Computed values

r²SCAN+rVV10 run on Sc2Ge2Te5 [No. 164], +1% biaxial strain parallel to (11-20), zero out-of-plane strain finished: average nearest-neighbor distance = 2.915 Å, minimum distance from Sc to its nearest neighbors = 2.845 Å, first-shell Sc bond distance (max.) = 3.103 Å
DFT (PBEsol) run on ordered LiCl0.75Br0.25 [No. 12], +3% biaxial strain parallel to (001), zero out-of-plane strain finished: average nearest-neighbor distance = 2.551 Å, minimum distance from Br to its nearest neighbors = 2.656 Å, first-shell Br bond distance (max.) = 2.716 Å
DFT (PBEsol) run on ZnS [No. 186], +1.6% biaxial strain parallel to (11-20), zero out-of-plane strain finished: average nearest-neighbor distance = 2.341 Å, minimum distance from Zn to its nearest neighbors = 2.340 Å, first-shell Zn bond distance (max.) = 2.353 Å
r2SCAN meta-GGA run on SnC [No. 186], +3% biaxial strain parallel to (0001), zero out-of-plane strain finished: average nearest-neighbor distance = 2.211 Å, minimum distance from Sn to its nearest neighbors = 2.208 Å, first-shell Sn bond distance (max.) = 2.238 Å
DFT (PBEsol) run on VS2, sheet, +1.5% uniaxial strain along a shortest lattice vector, other dimensions held finished: average nearest-neighbor distance = 2.340 Å, thickness between the outermost atoms = 2.960 Å, minimum distance from V to its nearest neighbors = 2.340 Å, first-shell V bond distance (max.) = 2.349 Å
DFT (PBE) run on B2HfO5 [No. 14], +6.75% [001]/[010] shear strain finished: average nearest-neighbor distance = 1.537 Å, minimum distance from O to its nearest neighbors = 1.427 Å, first-shell O bond distance (max.) = 1.560 Å
DFT (PBE) run on PtNi [No. 129], in the unit cell of RuNi finished: average nearest-neighbor distance = 2.488 Å, average of the 12 shortest interatomic distances from the Pt site = 2.672 Å
DFT (PBEsol) run on ZrNiSi2 [Pmn21], +1% biaxial strain in the (001) plane, other dimensions held finished: average nearest-neighbor distance = 2.459 Å, minimum distance from Zr to its nearest neighbors = 2.698 Å, first-shell Zr bond distance (max.) = 3.406 Å
DFT (PBEsol) run on ordered InSb0.25As0.75 [No. 215], +2.25% [110]/[001] shear strain finished: average nearest-neighbor distance = 2.666 Å, minimum distance from In to its nearest neighbors = 2.650 Å, first-shell In bond distance (max.) = 2.782 Å
DFT (PBEsol) run on CdMgSe2 [Cm], on the lattice of CdMnSe2 finished: average nearest-neighbor distance = 2.543 Å, average of the 4 shortest interatomic distances from the Mg site = 2.530 Å
DFT (PBEsol) run on Sr2ZrPbO6 [No. 123], in the unit cell of Ba2ZrPbO6 finished: average nearest-neighbor distance = 2.274 Å, average of the 12 shortest interatomic distances from the Sr site = 2.994 Å
DFT (PBE) run on BaTe [No. 225], in the unit cell of EuTe finished: average nearest-neighbor distance = 3.259 Å, average of the 6 shortest interatomic distances from the Ba site = 3.259 Å
DFT (PBE) run on Ga3AsSb2 [No. 156], in the unit cell of Al3AsSb2 finished: average nearest-neighbor distance = 2.591 Å, average of the 4 shortest interatomic distances from the Ga site = 2.630 Å
DFT (PBEsol) run on Co3Cu4 [No. 166], +3% biaxial strain parallel to (0001), zero out-of-plane strain finished: average nearest-neighbor distance = 2.534 Å, minimum distance from Co to its nearest neighbors = 2.532 Å, first-shell Co bond distance (max.) = 2.541 Å
PBE+D3(BJ) run on Pt3S2Se4 [C2/m], -2.4% biaxial strain in the (001) plane, other dimensions held finished: average nearest-neighbor distance = 2.434 Å, minimum distance from S to its nearest neighbors = 2.387 Å, first-shell S bond distance (max.) = 2.390 Å
DFT (PBE) run on MgZn2O3 [No. 44], +3.6% [001]/[100] shear strain finished: average nearest-neighbor distance = 1.989 Å, minimum distance from O to its nearest neighbors = 1.974 Å, first-shell O bond distance (max.) = 2.016 Å
DFT (PBE) run on ordered W0.5Mo0.5N [No. 12], +1% strain along [010], no Poisson relaxation finished: average nearest-neighbor distance = 2.179 Å, minimum distance from W to its nearest neighbors = 2.161 Å, first-shell W bond distance (max.) = 2.199 Å
r2SCAN meta-GGA run on Na2SrPbS4 [No. 121], in the unit cell of Na2SrGeS4 finished: average nearest-neighbor distance = 2.593 Å, average of the 4 shortest interatomic distances from the Pb site = 2.477 Å
DFT (PBE) run on ordered PbZr0.5Hf0.5O3 [No. 99], in the unit cell of Pb2ZrTiO6 finished: average nearest-neighbor distance = 2.112 Å, mean distance between the Hf site and its first-shell neighbors = 1.963 Å
DFT (PBEsol) run on HgZnS2 [R3m], on the lattice of CdZnS2 finished: average nearest-neighbor distance = 2.366 Å, average of the 4 shortest interatomic distances from the Hg site = 2.505 Å
DFT (PBE) run on NiO [No. 166], +3.6% [11-20]/[1-100] shear strain finished: average nearest-neighbor distance = 2.074 Å, minimum distance from Ni to its nearest neighbors = 2.074 Å, first-shell Ni bond distance (max.) = 2.118 Å
DFT (PBEsol) run on VSi3C4 [No. 156], in the unit cell of TaSi3C4 finished: average nearest-neighbor distance = 1.928 Å, average of the 4 shortest interatomic distances from the V site = 1.977 Å
DFT (PBE) run on MoZrSe4, 2D slab finished: average nearest-neighbor distance = 2.594 Å, thickness between the outermost atoms = 3.468 Å, lattice parameter a = 3.480 Å, cell parameter along the b axis = 6.108 Å, average of the 6 shortest interatomic distances from the Zr site = 2.689 Å
DFT (PBE) run on NiPdSi2 [No. 31], in the unit cell of PtPdSi2 finished: average nearest-neighbor distance = 2.420 Å, average of the 10 shortest interatomic distances from the Ni site = 2.683 Å
DFT (PBEsol) run on InNbO2S2 [No. 4], +1.6% biaxial strain parallel to (001), zero out-of-plane strain finished: average nearest-neighbor distance = 2.172 Å, minimum distance from S to its nearest neighbors = 2.548 Å, first-shell S bond distance (max.) = 3.233 Å
DFT-LDA run on AuAg2In3 [Amm2], +2% uniaxial strain along [100], other dimensions held finished: average nearest-neighbor distance = 2.878 Å, minimum distance from Au to its nearest neighbors = 2.864 Å, first-shell Au bond distance (max.) = 3.277 Å
DFT (PBE) run on ordered ZnSe0.5Te0.5 [No. 156], +3% [11-20]/[1-100] shear strain finished: average nearest-neighbor distance = 2.531 Å, minimum distance from Se to its nearest neighbors = 2.486 Å, first-shell Se bond distance (max.) = 2.564 Å
DFT (PBE) run on ZrO2 [No. 137], +4.5% [001]/[100] shear strain finished: average nearest-neighbor distance = 2.070 Å, minimum distance from Zr to its nearest neighbors = 2.065 Å, first-shell Zr bond distance (max.) = 2.089 Å
DFT (PBEsol) run on ordered Sn0.125Si0.375Ge0.5 [No. 215], +2% biaxial strain parallel to (001), zero out-of-plane strain finished: average nearest-neighbor distance = 2.473 Å, minimum distance from Ge to its nearest neighbors = 2.454 Å, first-shell Ge bond distance (max.) = 2.602 Å
DFT (PBE) run on Y3AlO6 [No. 146], in the unit cell of In3AlO6 finished: average nearest-neighbor distance = 1.993 Å, average of the 6 shortest interatomic distances from the Y site = 2.252 Å
DFT (PBEsol) run on SnOS [No. 198] (remark: doubtful) finished: average nearest-neighbor distance = 2.296 Å, lattice parameter a = 5.729 Å, average of the 3 shortest interatomic distances from the Sn site = 2.116 Å
DFT (PBE) run on β-Ge3N4 [No. 176], +1% biaxial strain parallel to (0001), zero out-of-plane strain finished: average nearest-neighbor distance = 1.871 Å, minimum distance from Ge to its nearest neighbors = 1.871 Å, first-shell Ge bond distance (max.) = 1.885 Å